{"compound": "Pd5Zn2Si", "space_group": "Pbam, No. 55", "method": "PBEsol", "density of states within about 0.4 eV of the Fermi level [states/eV per atom]": 0.273, "shear modulus (Hill average) [GPa]": 63.79, "Young's modulus (Hill average) [GPa]": 171.4, "Poisson's ratio (Hill average)": 0.343, "longitudinal speed of sound in a polycrystal [km/s]": 5.074, "transverse speed of sound in a polycrystal [km/s]": 2.479}
{"compound": "Sc2Se3 (scandium(III) selenide)", "space_group": "P2_1/m, No. 11", "system": "(010)-oriented surface, 3.8 Å thick", "method": "r2SCAN+D3(BJ)-ATM", "calculated band gap [eV]": 2.14, "experimental value": "bulk Sc2Se3 (Fddd): band gap = 2.13 eV"}
{"compound": "(100)-oriented LaFeGe3 surface", "space_group": "I4mm, No. 107", "system": "8.6 Å thick", "method": "PET-OMat-S (machine-learned potential)", "surface energy [J/m2]": 0.99}
{"compound": "(001)-oriented Ba2GaSe surface", "space_group": "Cmcm, No. 63", "system": "9.1 Å thick", "method": "HSE06", "calculated band gap [eV]": 0.00}
{"compound": "RbCoBiCl6", "space_group": "P312", "system": "(11-20) surface, 10.0 Å film", "method": "r2SCAN", "ionization energy [eV]": 6.02}
{"compound": "ZrTiI4", "space_group": "Cm, No. 8", "system": "nanosheet, 2L", "method": "rVV10", "cleavage energy [J/m2]": 0.34}
{"compound": "Rb2CuF5", "space_group": "P4/mmm", "system": "neutral Cu vacancy, 32-atom cell", "method": "HSE06", "calculated gap between filled and empty levels [eV]": 1.276, "net spin moment of the cell [μB]": 1, "largest spin moment on one atom [μB]": 1.280}
{"compound": "ScIr6Si4", "space_group": "P-6m2", "system": "neutral Ir vacancy (4-fold site), 33-atom cell", "method": "r2SCAN", "mean outward shift of the defect site's first shell of neighbours [Å]": -0.039, "largest shift of a host atom [Å]": 0.095}
{"compound": "ZrTiPt2Si2", "space_group": "P-4m2, No. 115", "system": "Ga at the Si position (site 2 of 2), sublattice concentration 1/8", "method": "HSE06", "remark": "doubtful: the moment doesn't fit the electron count, so bands are partly filled on this k-mesh", "calculated widest gap near the Fermi level [eV]": 1.374, "calculated gap between filled and empty levels [eV]": 0.000, "net spin moment of the cell [μB]": 0.750, "largest spin moment on one atom [μB]": 0.266}
{"compound": "Ti2NbAl5", "space_group": "I4/mmm", "system": "Ga substituting for Al (next to 8 Al and 4 Nb), 1 in 25", "method": "PBEsol", "substitution energy [eV]": 0.03}
{"compound": "Zn3GaO4", "space_group": "I-42m, No. 121", "system": "neutral Zn on the Ga site, 32-atom simulation cell", "method": "r2SCAN", "mean outward shift of the defect site's first shell of neighbours [Å]": 0.094, "largest shift of a host atom [Å]": 0.095}
{"compound": "(101)-oriented V3Rh2 surface", "space_group": "I4/mmm, No. 139", "system": "8.6 Å thick", "method": "PBEsol", "surface energy [J/m2]": 3.06}